Crystal & Symmetry & System & Method & Remark & Result \\
\hline
hafnium zirconate (HfZrO₄) & Pc & lanthanum at the hafnium position neighboring nitrogen at the oxygen position, polar orthorhombic phase, Hf and Zr in alternate (001) planes, charge +1, spin 1/2, on the O site with 2 Hf and 2 Zr at a mean 2.19 Å, about C1 symmetry & PBEsol on HSE06 geometries & this charge is never the stable one & total hafnium spin population 0.00 electrons; total lanthanum spin population 0.01 electrons; total nitrogen spin population 0.59 electrons; total oxygen spin population 0.40 electrons; total zirconium spin population 0.01 electrons \\
monoclinic hafnium(IV) oxide & P2₁/c & niobium at the hafnium position neighboring strontium at the hafnium position, charge 0, spin 1/2, about C1 symmetry & r²SCAN on HSE06 geometries & this charge is never the stable one & total hafnium spin population -0.03 electrons; total niobium spin population 0.00 electrons; total oxygen spin population 1.01 electrons; total strontium spin population 0.02 electrons \\